Calculations on interstitial N at the asymmetric 52.2° grain boundary (3 -4 0)/(2 -11 10) (Σ75) in bcc Mo (site ranked 133 of 147 from the most stable by a learned potential, 0.67 solute atoms per nm²) with r²SCAN yield a shortest N-Mo distance of 1.91 Å, a Bader charge of the N solute of -1.54 e and a Voronoi volume of the N solute of 9.1 Å³.